Simulation summary

| formula | case | method | remark | ⁶⁹Ga isotropic hyperfine coupling [MHz] | dipolar hyperfine coupling T(⁶⁹Ga) (A∥ = A$_{iso}$ + 2T) [MHz] |
|---|---|---|---|---|---|
| wurtzite gallium mononitride | (Cd$_{\mathrm{Ga}}$–F$_{\mathrm{i}}$) defect complex, charge -1, spin 1/2, about C1 symmetry, nucleus: Ga with 4 N at 1.94 to 1.96 Å, 1.96 Å from the atom with the most spin | r2SCAN on HSE06 geometries | the isotropic part lacks core polarization; in a test radical the isotropic part was over 25% off the all-electron value | -85.9 | -2.28 |
| β-gallium sesquioxide | (Be$_{\mathrm{Ga}}$–C$_{\mathrm{O}}$) defect complex, charge 0, spin 1/2, on the Ga site with 4 O at a mean 1.84 Å and the O site with 3 Ga at a mean 1.87 Å, about C1 symmetry, nucleus: Ga with 4 O at 1.81 to 2.01 Å, 2.83 Å from the atom with the most spin | DD-PBE0 on HSE06 geometries | this charge is never the stable one; the isotropic part lacks core polarization | 87.4 | 5.99 |